Li2Cu3Si [R-3m] by r²SCAN => bulk modulus B 91 GPa
Sr2RuNbO6 [P21/c], wavelength: 633, thickness: 10 by r²SCAN => lowest plasma energy Ep over electric-field directions 2.07 eV, median-to-maximum ratio of the plasma frequencies along the three principal axes 0.96, width of the transparency window above the lowest plasmon 0.98 eV, spectral reflectance at 633 nm 32 %, quasi-static Q_LSPR (−ε1/ε2) at 633 nm 0.00, L* 58
V2(SO4)3 [P21/c] by r²SCAN+U => bulk modulus B 59 GPa
chalcopyrite AgAlS2 [I-42d], temperature: 300 by Boltzmann equation in the hybrid HSE06+D3 => average lattice thermal conductivity at 300 K from the Boltzmann transport equation (HSE06) 1.35 W/m-K, smallest eigenvalue of κ_lat (HSE06, phonon BTE, T = 300 K) 1.21 W/m-K, highest-to-lowest directional ratio of lattice thermal conductivity κl at 300 K obtained by solving the BTE with HSE06 1.17, HSE06 mean relative line width of the phonon modes at 300 K from the Peierls-Boltzmann equation 3.64 %, off-diagonal share of the lattice thermal conductivity at 300 K in an HSE06 BTE calculation 12.14 %
(10-13)-oriented Hf4GaN2 surface [P63/mmc] by r²SCAN => work function φ 3.9 eV
La2Au3In5 [Cmc21] by PBEsol with the coupling to phonons => linear specific heat coefficient 14.69 mJ/(mol K²)
Mn3TeO6 [R-3] by r²SCAN+U => largest local moment 4.19 Bohr magnetons, saturation magnetisation μ_0M_s 0.00 T, E(lowest non-FM order) − E(FM) -15 meV per magnetic atom
Ga4GeSb2Te [I-4], temperature: 300, grain: 20 by HSE06 => BTE-predicted c-direction phonon thermal conductivity κph at 300 K in HSE06 11.31 W/m-K
Nd2MgGe2 [P4/mbm] by r²SCAN with the coupling to phonons => electronic heat capacity coefficient γel (r2SCAN functional) 5.04 mJ/(mol K²)
Sn(OH)Cl [P-1] by r²SCAN+rVV10 => heat of formation -1.2 eV/atom
SnSiTe3 [P-31m] by r²SCAN => volumetric mass density 5.32 g/cm^3, formation energy with respect to competing phases -19 meV per atom, atomisation energy per atom 3.13 eV/atom, Fermi-level density of states 0.41 per eV per atom
Nd3NTe3 [Pnma] by HSE06 (remark: 4f levels left out) => theoretical Eg 1.1 eV